[DFT (r2SCAN)] hexagonal Sc₃Au₂Hg₃ (P6̄2m): imaginary part of the dielectric constant due to interband transitions at 3 eV = 14, imaginary part of the dielectric constant due to interband transitions at 5 eV = 5.3
[DFT (r2SCAN)] InBS2 (R-3m): EFG Vzz (In) = -6.42 ×10²¹ V/m², asymmetry parameter η of the In EFG tensor = 0.62, In NQCC (absolute value) = 120 MHz, highest NQR transition frequency for In = 19.3 MHz, EFG Vzz (B) = 0.51 ×10²¹ V/m², asymmetry parameter η of the B EFG tensor = 0.51
[DFT (r2SCAN)] Mg3SbN (Pm-3m): electron effective mass for density of states calculations = 0.49 m_0, 300 K effective density of conduction-band states NC = 8.7e+18 cm⁻³, energy separation to the next conduction band = 1.57 eV, hole effective mass mh* = 0.38 m_0, hole DOS effective mass = 1.0 m_0, effective density of states in the valence band at room temperature = 2.6e+19 cm⁻³
[DFT (r2SCAN)] Mg2Zn3Ga4 (Fmmm): calculated band-gap energy = 0.00 eV